Computed values

compound	symmetry	system	functional	remark	result	experimental value
CsZn₄(BO₃)₃	P2/c	-	DD-r2SCANH with spin-orbit coupling	-	smallest vertical gap relative to the band gap E_g, both from DD-r2SCANH 0.04 eV	-
Si₁₆C₁₅N	Pm	-	r2SCANh	-	density ρ 3.24 g/cm³; energy relative to competing phases 65 meV per atom	-
Mo₂Si₂Te₇	P312	-	r2SCAN+D4	-	density ρ 5.53 g/cm³; energy relative to competing phases 38 meV per atom	-
Ta3NbSi2	Cmmm	(201) surface	DFT-PBEsol	-	surface energy per unit area 2.87 J/m^2	-
Mg	P6̄m2	-	r2SCAN+rVV10, with faces that a learned potential relaxed and DFT didn't	-	5 nm particle formation energy from slabs optimized with a machine learning potential rather than DFT 0.188 eV/atom	-
HgCdSeS	I2₁2₁2₁	-	r2SCAN+rVV10	-	net spin moment 0.00 μB/atom	-
Cu2NiSi	F-43m	-	DFT (r2SCAN)	-	V/N 11.2 Å^3/atom	-
garnet-type Ca₃In₂Si₃O₁₂	-	hydrogen at an interstitial site (Hᵢ)	DFT (r2SCAN)	-	interstitial hydrogen binding energy -2.62 eV; lattice volume expansion due to a single hydrogen interstitial 11.6 Å^3; difference in total cell magnetic moment (with minus without one interstitial H atom) 1 Bohr magnetons	-
RbLa2Ti2TaO10	P21/c	-	r2SCAN, with faces that a learned potential relaxed and DFT didn't	-	5 nm particle formation energy from slabs optimized with a machine learning potential rather than DFT -3.271 eV/atom	-
Cu₂ZnSiSe₄	Pc	-	DFT (r2SCAN)	-	V/N 21.1 Å^3/atom	-
InNbMoO7	P21/m	-	G0W0 from r2SCAN	-	calculated electronic energy gap E_g in the G0W0 approximation 3.72 eV	-
(211) Hf₃BN surface	Pnma	-	DFT (r2SCAN)	-	surface energy per unit area 2.51 J/m^2	-
(241) Nd₄SmTbTa₂N₈ surface	C2/m	-	DFT (r2SCAN)	on (241), N next to Tb, H to N and Tb, at a higher saddle than the lowest, with the bond at 1.32 Å	r2SCAN transition-state energy for NH₃ dissociation -0.3 eV	-
AlRuO₄ (aluminum ruthenium oxide)	P2₁/c	-	DFT (r2SCAN)	-	maximum atomic magnetic moment μ_max 1.40 Bohr magnetons; μ_0M_s 0.00 T; energy of the lowest non-ferromagnetic order relative to the ferromagnetic state -166 meV per magnetic atom	-
Mg₃HgB₆O₁₃	Cmm2	-	DFT (r2SCAN)	-	density ρ 4.18 g/cm³; energy relative to competing phases 34 meV per atom; cohesive energy E_c 5.99 eV/atom	-
Nd₃MnSi₅ (neodymium manganese silicide)	P6̄2m	-	DFT (r2SCAN)	-	G 67 GPa; E 161 GPa	-
HgSn₁₁Se₂₂ (mercury tin selenide)	P1̄	-	r2SCAN+rVV10	-	density ρ 5.87 g/cm³; energy relative to competing phases 28 meV per atom; cohesive energy E_c 3.30 eV/atom; density of states at the Fermi energy 0.15 per eV per atom	-
Sr3BeO4	R-3c	-	r2SCAN+rVV10	-	net spin moment 0.00 μB/atom	-
TiB₃O₆	P6₃/m	-	DFT (r2SCAN)	-	V/N 12.0 Å^3/atom	-
Mg₂SnSiN₄	Pc	-	hybrid DFT (HSE06)	-	calculated E_g (direct) 3.82 eV; calculated band-gap energy (incl. SOC) 3.63 eV	-
ordered Ba₀.₇₅Ca₀.₂₅F₂	I4/mmm	-	hybrid DFT (HSE06)	-	calculated electronic band gap 8.51 eV	-
SrRu₈O₂₀ (strontium ruthenium oxide)	P4̄2₁m	-	hybrid DFT (HSE06)	-	calculated electronic band gap 0.51 eV	-
Ba7Al2Se9	P312	-	r2SCANh	-	ΔH_f -2.04 eV/atom	-
TiRuO₃ (titanium ruthenium oxide)	R3̄	-	r2SCAN+U+rVV10	-	density ρ 6.32 g/cm³; energy relative to competing phases 236 meV per atom	-
TlInSe2	P63/mmc	-	hybrid DFT (HSE06)	-	calculated electronic band gap 0.33 eV	TlInSe2 (I4/mcm): band gap 1.22 eV (single crystal, 300 K, indirect)
Ag₁₅HgMoO₄(AsO₄)(SO₄)₂Te₄	P1	-	DFT (r2SCAN)	-	net spin moment 0.00 μB/atom	-
ordered SnSe₀.₅S₁.₅	R3̄m	silver at an interstitial site (Agᵢ)	r2SCAN+rVV10	-	lattice volume expansion due to a single silver interstitial 8.1 Å^3; difference in total cell magnetic moment (with minus without one interstitial Ag atom) 0.00 Bohr magnetons	-
scheelite-type NaReO₄	-	-	DFT (r2SCAN)	-	net spin moment 0.00 μB/atom	-
RbTlMgSnO₄	R3c	-	r2SCAN+U, scaled to measurement	-	Mn²⁺ emission energy (r2SCAN+U) 2.25 eV	-
Ag₂CuPSe₄	I4̄	-	hybrid DFT (HSE06)	-	calculated electronic band gap 1.29 eV	-
AgAuV2Mo2O12	P2/c	(10-1) surface, on: cation	r2SCAN+U	-	E_ads (H₂O, metal/metalloid ion site) -0.91 eV; E_ads (NH₃, metal/metalloid ion site) -1.08 eV; adsorption energy difference (H₂O minus NH₃) at a metal or metalloid cation site 0.17 eV	-
Ac₂Ti₃O₉ (actinium titanium oxide)	P3̄m1	-	DFT (r2SCAN)	-	bulk modulus B_0 197 GPa	-